DFT results

r²SCAN+rVV10 with independent particles and G0W0's gap gives monoclinic Si2P4O3F2 (P21) (gap: G0W0, wavelength: 589, thickness: 500) a polarization anisotropy of the absorption onset of 1.78 eV, an α(589 nm) of 7.02 per μm, a theoretical maximum solar cell efficiency for a film 500 nm thick of 21.1 % and an ε_∞ (IPA) of 4.81.
r²SCAN, with a core hole gives SmAuBi2 (P4/nmm) a site-averaged gold 4f7/2 XPS binding energy calculated with a core hole of 84.52 eV and a largest Au 4f7/2 core-level shift between any two sites of 0.00 eV.
r²SCAN+rVV10 predicts that orthorhombic Cs2GeCl4 (Cmcm) has an average volume per atom of 33.9 Å^3/atom.
r2SCAN meta-GGA predicts that BaSiH (Cmcm) has an average volume per atom of 23.9 Å^3/atom.
r2SCAN meta-GGA predicts that trigonal K2PoF6 (P-31m) has a mass density of 3.81 g/cm³, a signed distance to the hull of all other phases (positive above) of 56 meV atom⁻¹ and an E_coh of 3.71 eV/atom.
a calculation of effective masses (r²SCAN on HSE06's structure, without spin-orbit coupling) predicts that Pb2HfTiO6 (I4mm) has an average hole effective mass (r2SCAN) of 0.58 m_0, an electron DOS mass of 2.38 m_0, an effective electron mass m_n* in the direction of lowest mass of 0.73 m_0, a maximum directional electron effective mass of 38.71 m_0, an interband spacing to the next-higher band at the electron band edge of 0.70 eV and a DOS effective mass m_d* for holes of 1.01 m_0.
r²SCAN+rVV10 gives tetragonal LiMnSb (P4/nmm) a formation energy from the elements of -0.50 eV/atom.
r2SCAN meta-GGA predicts that hexagonal CsCdSb (P63/mmc) has an average volume per atom of 40.9 Å^3/atom.